Ni2LaSrGe4 in Amm2 by DFT-r2SCAN => ε2 at 0.5 eV excluding the intraband (Drude) term 47, ε2 at 0.75 eV excluding the intraband (Drude) term 33, ε2 at 1 eV excluding the intraband (Drude) term 21, ε2 at 1.25 eV excluding the intraband (Drude) term 17, ε2 at 1.5 eV excluding the intraband (Drude) term 15, ε2 at 2 eV excluding the intraband (Drude) term 13
Pt4Mg7Sr3 in C2/m by DFT-r2SCAN => 4d-projected local density of states at the Fermi level per eV per strontium atom 0.54, 5d-projected local density of states at the Fermi level per eV per platinum atom 0.15
GaCuSrF6 in C2 by DFT-r2SCAN => splitting of the top two valence bands 0.33 eV
Zn7Ir2Ba3 in I4/mmm by DFT-r2SCAN => E_form -0.31 eV atom⁻¹
cerium tantalate in I41/a by r²SCAN+U => magnetisation μ0M 0.14 T
WRb2Br5Cl in Fmm2 by r²SCAN+U+rVV10 => absolute value of the spin moment μS at the W site (SOC included) 1.24 μ_B
ScLiCsBr5 in C2/c by r²SCAN+rVV10 => hull distance 67 meV atom⁻¹, atomization energy per atom 3.66 eV atom⁻¹, density 3.68 g/cm3
BeTlCsF4 in P21/m by DFT-HSE06 => theoretical band gap 5.25 eV
AgSc2Y in P4mm by DFT-r2SCAN => ε2 at 3 eV excluding the intraband (Drude) term 8.0, ε2 at 5 eV excluding the intraband (Drude) term 4.2
WTa5 in Cmmm by DFT-r2SCAN => ε1 at 633 nm -1.2, ε2 at 633 nm 11
InRhTb4 in F-43m by DFT-r2SCAN => terbium 5d occupation number per atom 2.1, barycentre of the filled part of the Tb 5d band referenced to the Fermi energy -1.63 eV, rhodium 4d occupation number per atom 8.4, barycentre of the filled part of the Rh 4d band referenced to the Fermi energy -2.72 eV, indium 5s occupation number per atom 1.1, barycentre of the filled part of the In 5s band referenced to the Fermi energy -5.77 eV
ZnBa2Ge2 in C2/m by DFT-r2SCAN => NN Zn–Ge separation 2.65 Å, nearest-neighbour spacing d(Ge–Ge) 2.67 Å, NN Ba–Ge separation 3.31 Å
V4Mn3NdO12 in R-3 by r²SCAN+U => E_form -2.56 eV atom⁻¹
RbVS2O8 in P-3 by r²SCAN+U => EFG Vzz (Rb) 4.24 ×10²¹ V/m², electric field gradient asymmetry η at the rubidium nucleus 0.00, size of the Rb NMR quadrupolar coupling CQ 13.7 MHz, highest-frequency Rb NQR line 6.84 MHz, EFG Vzz (V) 7.44 ×10²¹ V/m², electric field gradient asymmetry η at the vanadium nucleus 0.00
GaTi4CN2 in P63/mmc by DFT-r2SCAN => theoretical band gap 0.00 eV
CaCu9Ag2 in R-3m by DFT-r2SCAN => unscreened plasma frequency 5.35 eV, root-mean-square Fermi velocity 6.91 ×10⁵ m/s, ρ0λ product 12.7 ×10⁻¹⁶ Ω m², ħω_p,min 5.07 eV, largest principal plasma frequency 5.85 eV, ρλ along the most favorable axis 10.9 ×10⁻¹⁶ Ω m²
Cs3Tb3PuS8 in R-3m by r²SCAN+rVV10 => electron effective mass in the ab plane 6.9 mₑ
Zn3Pt4Ba2Ge in P-4m2 by DFT-r2SCAN (remark: elastically unstable) => density 10.6 g/cm3
WCrFeAl in F-43m by DFT-r2SCAN => density of electronic states at εF 0.48 per eV per atom
Hf2CSb in P63/mmc by DFT-r2SCAN => elastic constant C11 199 GPa, elastic constant C12 138 GPa, elastic constant C13 110 GPa, elastic constant C33 270 GPa, elastic constant C44 114 GPa
SrMgNiP2O8 in P-1 by r²SCAN+U => bulk modulus B 82 GPa
SnPd2IrSc4 in R-3m by DFT-r2SCAN (remark: metallic, and in good metals electrons carry most of the heat) => bulk/shear modulus ratio 3.22, speed of longitudinal sound waves 4.61 km s⁻¹, transverse acoustic velocity 2.16 km s⁻¹, Debye sound velocity vD 2.43 km s⁻¹, Debye temperature (ΘD) 273 K, minimum lattice thermal conductivity 0.71 W/m-K
ilmenite-type manganese metagermanate in R-3 by r²SCAN+U => elastic constant C15 12.3 GPa
ScLi2RbBr6 in R-3 by r²SCAN+rVV10 => hull distance 21 meV atom⁻¹, atomization energy per atom 3.59 eV atom⁻¹, density 3.28 g/cm3
AuCa2P in R-3m by r²SCAN+rVV10 => EFG Vzz (Ca) 1.95 ×10²¹ V/m², electric field gradient asymmetry η at the calcium nucleus 0.00, size of the Ca NMR quadrupolar coupling CQ 1.92 MHz, highest-frequency Ca NQR line 0.412 MHz, EFG Vzz (P) 4.02 ×10²¹ V/m², electric field gradient asymmetry η at the phosphorus nucleus 0.00
AgTe2O6 in P-31m by DFT-r2SCAN => unscreened Drude plasma frequency ħω_p 2.38 eV, unscreened plasma energy (minimum over polarisation directions) 1.02 eV, lowest bulk plasmon energy 1.32 eV, interband transition threshold 1.05 eV, transparency window width above the plasmon energy 0.50 eV, solar absorptance αs (opaque) 79 %
Al5Mn6V in Immm by DFT-r2SCAN => average Bader charge of V 0.63 e, average Bader charge of Mn -0.53 e, average Bader charge of Al 0.50 e
C12H12N2O2 in P21/c by r²SCAN+rVV10 => NN H–O separation 1.00 Å, NN C–H separation 1.08 Å, NN C–N separation 1.34 Å
U4LuO4S5 in I4/mmm by DFT-r2SCAN => EFG Vzz (Lu) -16.0 ×10²¹ V/m², electric field gradient asymmetry η at the lutetium nucleus 0.00, size of the Lu NMR quadrupolar coupling CQ 1351 MHz, highest-frequency Lu NQR line 290 MHz, EFG Vzz (O) 0.74 ×10²¹ V/m², electric field gradient asymmetry η at the oxygen nucleus 0.34
Al3Zn4PdLa2 in P-4m2 by DFT-r2SCAN => average Bader charge of La 1.46 e, average Bader charge of Pd -0.89 e, average Bader charge of Zn -0.98 e, average Bader charge of Al 0.63 e
C14H12CoN2O10 in P-1 by r²SCAN+rVV10 shifted to the HSE06 gap => RI (long-wavelength limit) 1.76, ε_inf 3.09, n(589 nm) 1.81, birefringence Δn at long wavelengths 0.439, double refraction for 589 nm light 0.499, νd 15
LiNaKPS4 in I-4 by DFT-r2SCAN => E_form -1.12 eV atom⁻¹